a-InGaZnO (In:Ga:Zn = 1:4:1), O atom (bonded to 2 Ga and 1 Zn at 1.87 to 1.92 Å), undefected host, quenched structure no. 6 by HSE06 on r²SCAN geometries (remark: such values missed their lab check; a learned potential made the glass) -> C_Q(¹⁷O) 6.47 MHz
a-InGaZnO (In:Ga:Zn = 1:3:6), O atom (bonded to 1 Ga and 2 Zn; 3.88 Å from the defect) at interstitial H (charge -1; as H on metal; nearest metals Zn at 1.6 Å, Zn at 1.8 Å, Ga at 2.5 Å, Zn at 3.1 Å and In at 3.2 Å) by r²SCAN (remark: such values missed their lab check; a learned potential made the glass; usually not the lowest form at this charge) -> C_Q(¹⁷O) -4.51 MHz, asymmetry η_Q of the quadrupole coupling tensor 0.86
a-GaZnO (Ga:Zn = 1:1), O atom (bonded to 1 Ga and 3 Zn; 3.65 Å from the defect) at an O vacancy with one H 2.2 Å away (charge -1; as H on metal; the missing O was bonded to 1 Ga and 3 Zn; the metals nearest to the vacant site are Zn at 1.5 Å, Zn at 1.9 Å, Zn at 2.1 Å, Ga at 2.3 Å and Ga at 3.4 Å) by LAK on r²SCAN geometries (remark: such values missed their lab check; a learned potential made the glass; the structure isn't a minimum in HSE06; metals trap two of the electrons) -> C_Q(¹⁷O) 2.88 MHz
a-InGaZnO (In:Ga:Zn = 3:1:1), O atom (bonded to 2 Ga and 1 Zn at 1.82 to 1.99 Å), undefected host, quenched structure no. 6 by r²SCAN (remark: such values missed their lab check; a learned potential made the glass) -> C_Q(¹⁷O) 4.05 MHz, asymmetry η_Q of the quadrupole coupling tensor 0.59
a-InGaZnO (In:Ga:Zn = 3:2:1), O atom (bonded to 2 In, 1 Ga and 1 Zn; 3.77 Å from the defect) at an O vacancy with one H 2.9 Å away (charge -1; as H on metal; the missing O was bonded to 1 In, 1 Ga and 2 Zn; the metals nearest to the vacant site are Ga at 1.7 Å, In at 1.9 Å, Zn at 2.2 Å, Zn at 2.3 Å and In at 3.6 Å) by r²SCAN (remark: such values missed their lab check; a learned potential made the glass; it may ionize in a larger cell; metals trap two of the electrons, and in HSE06 such forms are almost never as stable as charge +1) -> C_Q(¹⁷O) -2.90 MHz, asymmetry η_Q of the quadrupole coupling tensor 0.53
amorphous In2O3, O atom (bonded to 4 In at 2.10 to 2.30 Å) (the higher in coupling of 2 such), defect-free, quenched sample 5 by r²SCAN (remark: such values missed their lab check; a learned potential made the glass) -> C_Q(¹⁷O) -1.69 MHz, asymmetry η_Q of the quadrupole coupling tensor 0.65
a-InGaO (In:Ga = 2:1), O atom (bonded to 4 In; 3.40 Å from the defect) at interstitial H (charge +1; as a hydroxyl; nearest metals In at 2.3 Å, In at 2.5 Å, In at 2.8 Å, In at 2.8 Å and In at 2.8 Å) by r²SCAN (remark: such values missed their lab check; a learned potential made the glass) -> C_Q(¹⁷O) -1.36 MHz, asymmetry η_Q of the quadrupole coupling tensor 0.39
a-GaZnO (Ga:Zn = 1:2), O atom (bonded to 2 Ga and 2 Zn; 3.29 Å from the defect) at an O vacancy holding one H (charge +1; as H on metal; the missing O was bonded to 2 Ga and 1 Zn; nearest metals Zn at 1.9 Å, Ga at 2.0 Å, Ga at 2.4 Å, Zn at 3.2 Å and Ga at 3.3 Å) by LAK on r²SCAN geometries (remark: such values missed their lab check; a learned potential made the glass; the sign means little, as η is near 1) -> C_Q(¹⁷O) -1.79 MHz
amorphous Ga-Zn oxide (Ga:Zn = 5:1), O atom (bonded to 4 Ga; 2.78 Å from the defect) at an O vacancy holding one H (charge +1; as H on metal; the missing O was bonded to 3 Ga; nearest metals Ga at 1.7 Å, Ga at 2.3 Å, Ga at 2.5 Å, Ga at 2.9 Å and Ga at 3.3 Å) by LAK on r²SCAN geometries (remark: such values missed their lab check; a learned potential made the glass) -> C_Q(¹⁷O) -2.27 MHz
amorphous In-Ga-Zn oxide (In:Ga:Zn = 2:1:2), O atom (bonded to 3 In; to 3 In and 1 Ga without the defect; 3.75 Å from the defect) at interstitial H (charge +1; as a hydroxyl; nearest metals Zn at 2.5 Å, In at 2.6 Å, In at 2.7 Å, Zn at 2.9 Å and In at 3.1 Å) by LAK on r²SCAN geometries (remark: such values missed their lab check; a learned potential made the glass) -> C_Q(¹⁷O) 3.00 MHz
a-InGaZnO (In:Ga:Zn = 4:1:1), O atom (bonded to 4 In; to 3 In without the defect; 3.18 Å from the defect) at an O vacancy (charge 0; the missing O was bonded to 4 In; nearest metals In at 1.9 Å, In at 2.2 Å, In at 2.3 Å, In at 2.7 Å and In at 3.9 Å) by HSE06 on r²SCAN geometries (remark: such values missed their lab check; a learned potential made the glass) -> C_Q(¹⁷O) 3.19 MHz
amorphous phase of InGaZnO4 (3 K/ps quench), O atom (bonded to 1 In, 2 Ga and 1 Zn; to 1 In, 1 Ga and 2 Zn without the defect; 3.98 Å from the defect) at an O vacancy (charge +2; the missing O was bonded to 2 In and 1 Ga; nearest metals In at 2.0 Å, Ga at 2.1 Å, Ga at 2.5 Å, In at 2.7 Å and Ga at 3.3 Å) by HSE06 on r²SCAN geometries (remark: such values missed their lab check; a learned potential made the glass) -> C_Q(¹⁷O) 3.08 MHz